DFT results

When intact adsorbed InMe3 on clean (100) surface of silicon with p(2×2) ordering of buckled dimers (0.85 nm⁻² coverage) is calculated with r²SCAN on r²SCAN+rVV10 geometries (remark: at best metastable, as a reacted form is lower), the adsorbate-induced VL shift vs. the surface before adsorption is 0.35 eV.
We ran r2SCAN on vacancy-compensated Y-doped Pca2₁ ZrO2, Y on 6.25% of cation sites and vacancies on 1.56% of O sites (one Zr30Y2O63 quasi-random supercell as a single-domain (001) film, equibiaxial strain of +1%, Voigt axes set with 1 on the long axis and 3 on the polarization vector counted from the fluorite structure) (remark: not checked against measurements) and found that its e33 is -1.62 C/m2, its e31 is -2.21 C/m2, its e32 is -1.86 C/m2, its e15 is -0.38 C/m2 and its e24 is 0.62 C/m2.